With r²SCAN+rVV10, we obtain for Hf–Nb–Ta–Te–O glass (13.4 at.% Hf, 5.7 at.% Nb, 3.2 at.% Ta, 9.6 at.% Te and 68.2 at.% O) (remark: a learned potential made the glass) a density of 6.918 g/cm³, a Young's modulus of 79.826 GPa, a mean coordination of the cations of 5.545, a mean bond length of 2.036 Å and a formation energy of -2.722 eV/atom.

With r²SCAN+rVV10, we obtain for Ta–Zn–Ti–O glass (23.5 at.% Ta, 6 at.% Zn, 1.9 at.% Ti and 68.6 at.% O) (remark: a learned potential made the glass) a density of 7.136 g/cm³, a Young's modulus of 97.509 GPa, a mean coordination of the cations of 5.516, a mean bond length of 1.973 Å and a formation energy of -2.868 eV/atom.

Calculations on GeAsSe glass (atomic ratio Ge:As:Se = 25:10:65) with r²SCAN+rVV10 (remark: a learned potential made the glass) yield a density of 4.17 g/cm³.

Calculations on Ta–Si–Ti–Ga–O glass (20.5 at.% Ta, 3.9 at.% Si, 3.9 at.% Ti, 1.8 at.% Ga and 69.8 at.% O) with r²SCAN+rVV10 (remark: a learned potential made the glass) yield a density of 6.30 g/cm³.

With a learned potential, we obtain for GeSiTe glass (atomic ratio Ge:Si:Te = 21:15:64) a density of 4.804 g/cm³, a number density of 28.610 atoms/nm³ and a mean coordination of 2.761.

Calculations on Hf–Al–O–N glass (30.7 at.% Hf, 3.8 at.% Al, 62.2 at.% O and 3.3 at.% N) with r²SCAN+rVV10 (remark: a learned potential made the glass) yield a density of 9.013 g/cm³, a Young's modulus of 165.138 GPa, a mean coordination of the cations of 6.179, a mean bond length of 2.087 Å and a formation energy of -3.571 eV/atom.

Calculations on Al–Si–Y–O glass (23.9 at.% Al, 10.6 at.% Si, 3.4 at.% Y and 62.1 at.% O) with a learned potential yield a density of 2.953 g/cm³, a number density of 79.465 atoms/nm³ and a mean coordination of the cations of 4.485.

With r²SCAN+rVV10, we obtain for Sn–Al–O glass (27.3 at.% Sn, 7.3 at.% Al and 65.5 at.% O) (remark: a learned potential made the glass) a density of 5.966 g/cm³, a Young's modulus of 126.756 GPa, a mean coordination of the cations of 5.589, a mean bond length of 2.022 Å and a formation energy of -1.994 eV/atom.

Calculations on Hf–Ta–Si–La–O glass (18.4 at.% Hf, 6.6 at.% Ta, 4.6 at.% Si, 3.3 at.% La and 67.2 at.% O) with r²SCAN+rVV10 (remark: a learned potential made the glass) yield a density of 7.765 g/cm³, a Young's modulus of 111.507 GPa, a mean coordination of the cations of 5.980, a mean bond length of 2.089 Å and a formation energy of -3.477 eV/atom.

Calculations on Hf–Si–Y–O glass (27.6 at.% Hf, 4.4 at.% Si, 1.7 at.% Y and 66.4 at.% O) with r²SCAN+rVV10 (remark: a learned potential made the glass) yield a density of 8.31 g/cm³.

Calculations on Si–B–Li–O glass (26.5 at.% Si, 6.5 at.% B, 2.9 at.% Li and 64.2 at.% O) with r²SCAN+rVV10 (remark: a learned potential made the glass) yield a density of 2.225 g/cm³, a Young's modulus of 60.629 GPa, a mean coordination of the cations of 3.816, a mean bond length of 1.617 Å and a formation energy of -2.865 eV/atom.

Calculations on amorphous Si68K22P10 oxide with r²SCAN+rVV10 (remark: a learned potential made the glass) yield a density of 2.244 g/cm³, a Young's modulus of 42.836 GPa, a mean coordination of the cations of 4.525, a mean bond length of 2.003 Å and a formation energy of -2.814 eV/atom.

Calculations on SbTe glass (atomic ratio Sb:Te = 36:64) with r²SCAN+rVV10 (remark: a learned potential made the glass) yield a density of 5.869 g/cm³, a Young's modulus of 20.351 GPa and a formation energy of 0.014 eV/atom.

Calculations on Zr–Al–Ta–O glass (15.8 at.% Zr, 9.7 at.% Al, 8.1 at.% Ta and 66.4 at.% O) with r²SCAN+rVV10 (remark: a learned potential made the glass) yield a density of 5.75 g/cm³.

With r²SCAN+rVV10, we obtain for amorphous Sb31As19Se50 (remark: a learned potential made the glass) a density of 5.06 g/cm³.

Calculations on amorphous Sb26Se52S22 with r²SCAN+rVV10 (remark: a learned potential made the glass) yield a density of 4.47 g/cm³.

With r2SCAN meta-GGA, we obtain for glassy FeNbSi (atomic ratio Fe:Nb:Si = 65:20:15) (remark: a learned potential made the glass; some cells are partly ordered) a density of 7.48 g/cm³.

Calculations on La–Hf–Al–O glass (18.5 at.% La, 11.7 at.% Hf, 7.5 at.% Al and 62.3 at.% O) with r²SCAN+rVV10 (remark: a learned potential made the glass) yield a density of 6.723 g/cm³, a Young's modulus of 97.464 GPa, a mean coordination of the cations of 6.150, a mean bond length of 2.280 Å and a formation energy of -3.657 eV/atom.

Calculations on Zr–Hf–O glass (28.7 at.% Zr, 4.7 at.% Hf and 66.7 at.% O) with r²SCAN+rVV10 (remark: a learned potential made the glass) yield a density of 6.06 g/cm³.

Calculations on amorphous Si37Ge27Te36 with r²SCAN+rVV10 (remark: a learned potential made the glass) yield a density of 4.49 g/cm³.

Calculations on amorphous Fe66B24Ta10 with r2SCAN meta-GGA (remark: a learned potential made the glass) yield a density of 8.76 g/cm³.

Calculations on Sn–In–Zn–O glass (26.3 at.% Sn, 5.3 at.% In, 3.9 at.% Zn and 64.5 at.% O) with r²SCAN+rVV10 (remark: a learned potential made the glass) yield a density of 6.57 g/cm³.

Calculations on Ta–Hf–Y–O glass (20.8 at.% Ta, 5.5 at.% Hf, 4.3 at.% Y and 69.4 at.% O) with r²SCAN+rVV10 (remark: a learned potential made the glass) yield a density of 7.659 g/cm³, a Young's modulus of 104.122 GPa, a mean coordination of the cations of 5.913, a mean bond length of 2.048 Å and a formation energy of -3.250 eV/atom.

With r²SCAN+rVV10, we obtain for amorphous Si62Y38 oxide (remark: a learned potential made the glass) a density of 3.533 g/cm³, a Young's modulus of 82.540 GPa, a mean coordination of the cations of 4.955, a mean bond length of 1.970 Å and a formation energy of -3.308 eV/atom.

With r²SCAN+rVV10, we obtain for Hf–La–Al–Ti–O glass (19.1 at.% Hf, 8.5 at.% La, 3.9 at.% Al, 3.9 at.% Ti and 64.6 at.% O) (remark: a learned potential made the glass) a density of 7.48 g/cm³.

Calculations on SnGeSe glass (atomic ratio Sn:Ge:Se = 5:26:69) with r²SCAN+rVV10 (remark: a learned potential made the glass) yield a density of 4.328 g/cm³, a Young's modulus of 16.536 GPa, a mean coordination of 2.600, a mean bond length of 2.409 Å and a formation energy of -0.201 eV/atom.

With r²SCAN+rVV10, we obtain for In–Ga–Sn–O glass (30.4 at.% In, 6.7 at.% Ga, 2.4 at.% Sn and 60.5 at.% O) (remark: a learned potential made the glass) a density of 6.70 g/cm³.

Calculations on SiTeS glass (atomic ratio Si:Te:S = 20:27:53) with r²SCAN+rVV10 (remark: a learned potential made the glass) yield a density of 3.159 g/cm³, a Young's modulus of 13.288 GPa, a mean coordination of 2.480, a mean bond length of 2.293 Å and a formation energy of -0.342 eV/atom.

With r²SCAN+rVV10, we obtain for La–Hf–Si–O glass (21.4 at.% La, 13.3 at.% Hf, 2.2 at.% Si and 63.1 at.% O) (remark: a learned potential made the glass) a density of 7.043 g/cm³, a Young's modulus of 87.232 GPa, a mean coordination of the cations of 6.388, a mean bond length of 2.322 Å and a formation energy of -3.709 eV/atom.

With a learned potential, we obtain for Si–Al–La–O glass (22.1 at.% Si, 11.7 at.% Al, 1.8 at.% La and 64.4 at.% O) a density of 2.574 g/cm³, a number density of 70.038 atoms/nm³ and a mean coordination of the cations of 4.206.

Calculations on Al–Si–O–N glass (27.8 at.% Al, 11.9 at.% Si, 50.1 at.% O and 10.3 at.% N) with r²SCAN+rVV10 (remark: a learned potential made the glass) yield a density of 2.972 g/cm³, a Young's modulus of 145.296 GPa, a mean coordination of the cations of 4.350, a mean bond length of 1.781 Å and a formation energy of -2.752 eV/atom.

With r²SCAN+rVV10, we obtain for Ta–Ge–Ti–O glass (16.5 at.% Ta, 8 at.% Ge, 6.1 at.% Ti and 69.4 at.% O) (remark: a learned potential made the glass) a density of 6.11 g/cm³.